Calculated properties

CdSO4 [No. 63], (112)-oriented surface, terminated by O over O and O, from the bulk band edges
functional: r2SCAN
electron affinity (EA): 4.36 eV

ZnInGaO4 [R3m], Bi on Ga's site
functional: r2SCAN with HSE06 band edges
remark: further charges may be stable
emission FWHM at 300 K for hole capture in charge state 0: 0.55 eV

cation-ordered wurtzite Zn3WN4, Zn_i center
functional: r2SCAN with HSE06 band edges
remark: further charges may be stable
trap level Et − Ev (+2/+1): 2.66 eV
trap depth Ec − Et (+2/+1): 1.18 eV
trap level Et − Ev (+1/0): 2.71 eV
trap depth Ec − Et (+1/0): 1.13 eV

c-BN, C_B-V_N pair
functional: HSE06
remark: C_B–v_N can rearrange into a lower defect
spin magnetic moment in the +2 charge state: 0 μB
spin magnetic moment in the +1 charge state: 1 μB
spin magnetic moment in the 0 charge state: 0 μB

SnS [No. 129]
functional: r2SCAN+rVV10
monolayer IP: 4.76 eV
electron affinity of the monolayer: 3.04 eV
layer thickness between outermost atomic planes: 2.96 Å
layer strain upon isolation from the bulk: 0.6 %
interlayer spacing in the crystal: 6.29 Å
min. interlayer contact length: 3.73 Å

ordered Sr0.5Ca0.5O [No. 141], (100)-oriented surface, terminated by SrCaO2 over SrCaO2, from the bulk band edges
functional: r2SCAN
electron affinity (EA): 0.07 eV

CaYCuSe2S [Cmcm], (011) surface, ending in Cu over Se
functional: r2SCAN
surface energy: 0.50 J m⁻²

ordered Hf0.5Zr0.5O2 [No. 7], V_O-V_Zr pair, ordered arrangement of the alloy atoms
functional: r2SCAN
metastable trap level Et − Ev (-1/-2): 0.66 eV
metastable trap level Et − Ev (-4/-5): 4.77 eV

Ho3Al2 [No. 136], (101)-oriented surface, terminated by Ho over Al
functional: r2SCAN
electron work function: 3.34 eV

Sm2Ti2O5S2 [No. 139], N_O center, Wyckoff position 8g (0, 0.5, 0.1)
functional: r2SCAN with HSE06 band edges
remark: 4f levels left out
trap level Et − Ev (0/-1): 0.01 eV
trap depth Ec − Et (0/-1): 1.97 eV

MnFeAl12 [No. 38], (100)-oriented surface, terminated by 2 Al over Al and MnAl2
functional: r2SCAN
electron work function: 4.39 eV

Ir3Si5 [No. 14], Al_Si center, lattice site 4e (0.14, 0.11, 0.89), growth environment where the defect forms most readily
functional: r2SCAN with HSE06 band edges
E_form at the VBM (q = 0): 0.55 eV
E_form at the VBM (q = -1): 0.57 eV

SrAl2O4 [P63], O vacancy, site 6c at 0.09 0.37 0.51
functional: HSE06
remark: further charges may be stable
trap level Et − Ev (+2/0): 3.51 eV
trap depth Ec − Et (+2/0): 2.32 eV

Hf2N2S [No. 71], N_S center
functional: HSE06
trap level Et − Ev (0/-1): 0.60 eV
trap depth Ec − Et (0/-1): 2.60 eV

RbAuBr4 [No. 14], Br_i center
functional: r2SCAN+rVV10 with HSE06 band edges
number of unpaired electrons (q = +1): 0.00
number of unpaired electrons (q = 0): 1
number of unpaired electrons (q = -1): 0.00

YGaS3 [No. 40], Ga_S center, on the 4b lattice site at 0.25, 0.07, 0.71
functional: r2SCAN+rVV10 with HSE06 band edges
number of unpaired electrons (q = +3): 0.00
number of unpaired electrons (q = +1): 0.00
number of unpaired electrons (q = 0): 1
number of unpaired electrons (q = -1): 0.00
number of unpaired electrons (q = -2): 1

B2 ZrRu, (110)-oriented surface, terminated by ZrRu over ZrRu
functional: r2SCAN
outward shift δz of outer Zr atoms with respect to mid-slab: 0.04 Å
outward shift δz of outer Ru atoms with respect to mid-slab: -0.20 Å

diamond-cubic Ge [Fd-3m], Ga on Ge's site next to interstitial O
functional: r2SCAN
remark: at or just beyond a band edge in HSE06
trap level Et − Ev (+1/-1): -0.29 eV

Zn(NO3)2·2H2O [No. 14], (001)-oriented surface, terminated by 2 O over N
functional: r2SCAN+rVV10
surface energy: 0.39 J m⁻²

RhTaO4 [No. 109], (101)-oriented surface, terminated by a half-occupied layer of Rh over O, from the bulk band edges
functional: HSE06
E_vac − E_VBM: 6.65 eV

Cu2HgSnTe4 [I-42m], Cu migration by the interstitial mechanism, path: the easiest
functional: r2SCAN+rVV10 on a learned potential's paths
Em: 0.24 eV

Er(OH)2Cl [No. 11]
functional: r2SCAN+rVV10
interlayer spacing in the crystal: 6.28 Å
min. interlayer contact length: 2.45 Å

monoclinic InTaO4, Mg_In center
functional: HSE06
remark: further charges may be stable
trap level Et − Ev (+1/0): 0.33 eV
trap depth Ec − Et (+1/0): 4.97 eV
trap level Et − Ev (0/-1): 0.80 eV
trap depth Ec − Et (0/-1): 4.50 eV

Ca2AtBr3 [No. 166]
functional: r2SCAN+rVV10
layer thickness between outermost atomic planes: 4.06 Å
layer strain upon isolation from the bulk: 0.0 %
interlayer spacing in the crystal: 6.69 Å
min. interlayer contact length: 4.04 Å